Q: What does Boltzmann equation in PET-OMat, on a structure that the potential relaxed and DFT didn't give for CrLiO2 (space group R-3m) (temperature: 300)?
A: The proportion of lattice thermal conductivity due to interband phonon tunnelling at 300 K (Boltzmann transport, machine-learned interatomic potential) is 4.39 %, the four-phonon scattering rate normalized to the total rate for heat-carrying phonons at 300 K (BTE with MLP force constants) is 24.1 %, the MFP below which phonons contribute 50% of κ_lat at 300 K (ML potential, BTE) is 8.8 nm, the phonon thermal conductivity along a at 300 K from the BTE with MLIP force constants is 10.12 W m⁻¹ K⁻¹, the b-axis lattice thermal conductivity at 300 K (machine-learned interatomic potential, phonon BTE) is 10.12 W m⁻¹ K⁻¹ and the κph ∥ c (300 K, BTE, ML potential) is 3.54 W m⁻¹ K⁻¹.

Q: What does HSE06+D3 give for AsGe6Sb3 (space group R3m)?
A: The magnetic moment is 0.00 μ_B/atom.

Q: What does r²SCAN give for O6Sr4Ta (space group I4/mcm)?
A: The magnetic moment is 0.00 μ_B/atom.

Task: estimate the HSE06 result for half-Heusler BiNiSc.
Answer: calculated energy gap 0.26 eV

Q: What does r²SCAN+U give for CuMoO4 (space group C2/m)?
A: The formation enthalpy is -1.53 eV/atom.
Measurements on CuMoO4 (P-1) find a formation enthalpy of -226.6 kcal/mol.

Task: estimate the r²SCAN+U, quasi-harmonic to first order result for Ni2O4Ti (space group Fd-3m).
Answer: r2SCAN+U mean linear CTE at 300 K 6.3 10⁻⁶/K, mean linear thermal expansion coefficient from 300 to 1000 K calculated with r2SCAN+U 7.8 10⁻⁶/K, r2SCAN+U Grüneisen parameter γ at 300 K 1.20 and r2SCAN+U thermal pressure coefficient at 300 K 3.63 MPa/K

Q: What does rev-vdW-DF2 give for MoS2Se2Si (space group P3m1)?
A: The density is 4.92 g/cc and the energy relative to the most stable decomposition products is 32 meV/atom.

Q: What does PBEsol give for Li2DyRhPt2 (space group P-3m1) (remark: 4f levels left out)?
A: The calculated energy gap is 0.00 eV.

Task: estimate the r²SCAN result for Co7Ni8Ga (space group P4/mmm).
Answer: density 9.18 g/cc, energy relative to the most stable decomposition products 28 meV/atom, cohesive energy of the solid 4.63 eV/atom and electronic DOS g(EF) 0.86 per eV per atom

Task: estimate the r²SCAN result for SrNiIn4 (space group Cmcm).
Answer: B0 56 GPa

Task: estimate the self-consistent phonons (a learned potential corrected by r²SCAN+rVV10, on DFT's structure as the potential relaxed it when warm) result for GeRuSe (space group Pmn21) (temperature: 300).
Answer: SCPH lowest static phonon frequency of the superlattice at 300 K with an interatomic potential corrected to the r2SCAN level 51 1/cm, lowest cell-doubling ω_static (SCPH, 300 K, r2SCAN-corrected MLP) 77 1/cm, static SCPH frequency of the lowest zone-center optical mode at 300 K using an r2SCAN-corrected MLIP 102 1/cm, degree of anharmonicity at 300 K (SCPH, machine-learned potential corrected to r2SCAN+rVV10) 0.15, equilibrium volume at 300 K (SCPH, r2SCAN-corrected MLIP) 17.28 Å³ per atom and vibrational free energy at 300 K from SCPH with an r2SCAN-corrected potential -4.7 meV/atom

Task: estimate the HSE06+D3 result for InSe (space group R3m).
Answer: calculated lowest direct bandgap 1.13 eV, calculated band gap with SOC 1.10 eV, density 5.72 g/cc and energy relative to the most stable decomposition products 7 meV/atom
Experiment gives it a smallest direct gap of 1.35 eV (rhombohedral), a band gap of 1.25 eV (γ, single crystal, 298 K, PL peak energy, exfoliated multilayer flake about 20 nm thick, photoluminescence) and a density of 5.53 g/cm³ (rhombohedral).

Task: estimate the r²SCAN result for Cu5Ga2NiS8 (space group I-4m2).
Answer: magnetic moment 0.00 μ_B/atom

Task: estimate the HSE06, with r²SCAN's spin-orbit correction result for Al8Ba15Bi8O48Sr (space group F-43m) (wavelength: 580, thickness: 500, diameter: 5, bias: 0, gap: HSE06, bands: semilocal, electron mobility: 260) (remark: with an input set by hand).
Answer: calculated bandgap of the photodiode absorber 1.27 eV

Q: What does r²SCAN give for the AlAs4GaGeHg (100) surface (space group I-4)?
A: The ionization energy is 5.20 eV.

Q: What does HSE06 give for GePbSn2Te4 (space group Cm)?
A: The calculated energy gap is 0.51 eV.

Q: What does r²SCAN+U give for FeO4Sb (space group Pbcn)?
A: The formation enthalpy is -1.62 eV/atom.

Q: What does r²SCAN with spin-orbit coupling give for AcAs (space group Fm-3m)?
A: The E_inv (r2SCAN, negative for inverted bands) is 0.26 eV.

Q: What does r²SCAN+rVV10 give for Sr2IrAl (space group R3m)?
A: The cell volume per atom is 32.6 Å³ per atom.

Q: What does r²SCAN give for AsSbZn2 (space group Pca21)?
A: The formation enthalpy is -0.13 eV/atom.

Q: What does HSE06, on the structure from r²SCAN+rVV10 give for MoO8TiW (space group P21)?
A: The electronic contribution to the relative permittivity at the HSE06 level is 5.43.

Task: estimate the HSEsol result for Pb4Zr3TiO12 (space group Pm).
Answer: calculated band gap with SOC 3.57 eV, density 8.09 g/cc and energy relative to the most stable decomposition products 41 meV/atom

Task: estimate the r²SCAN+rVV10 result for the (21-30) surface of wurtzite ZnS (space group P63mc).
Answer: surface energy per unit area 0.65 J/m²

Task: estimate the r²SCAN result for Ag5Zn4Al (space group R-3m).
Answer: density 8.82 g/cc, energy relative to the most stable decomposition products 23 meV/atom, cohesive energy of the solid 2.41 eV/atom and electronic DOS g(EF) 0.22 per eV per atom

Q: What does HSE06 give for rhombohedral GeSe?
A: The calculated energy gap is 0.66 eV.
Measurements on GeSe (orthorhombic, Pnma) find a band gap of 1.16 eV.

Task: estimate the PBEsol, with HSE06's band energies result for AgS2Y (space group P3m1) (carriers: holes).
Answer: percentage of hole resistivity due to acoustic phonon scattering (rounded to the nearest 5%) 15 % and hole DOS effective mass from the HSE06 band structure 4.13 m_0

Task: estimate the r²SCAN+rVV10 result for NaCaSnCl5 (space group P1).
Answer: magnetic moment 0.00 μ_B/atom

Q: What does r²SCAN give for the (110) surface of PrNi2B2C (space group I4/mmm) (no spin)?
A: The electron work function is 3.52 eV.

Q: What does derived from AMSET without the carriers' screening of phonons (r²SCAN's bands fitted to HSE06's, with spin-orbit coupling), and from the phonons' Boltzmann equation (r²SCAN+rVV10) give for Ag2CdP8 (space group P21/c) (temperature: 300)?
A: The maximum p-type thermoelectric figure of merit at 300 K (calculated κL) is 0.16.

Task: estimate the r²SCAN+rVV10, for the best-conducting or the mean polarisation result for Cu3K2Se3 (space group C2/m).
Answer: lowest plasmon excitation energy (polarization-averaged or polarized along the best-conducting direction) 1.50 eV

Q: What does r²SCAN give for the B10S2Sc7 (10-17) surface (space group P-6m2)?
A: The surface energy per unit area is 1.88 J/m².

Task: estimate the r²SCAN+rVV10 result for the FeRuSe2Te2 (010) surface (space group Pm) (non-spin-polarized).
Answer: surface energy per unit area 1.30 J/m²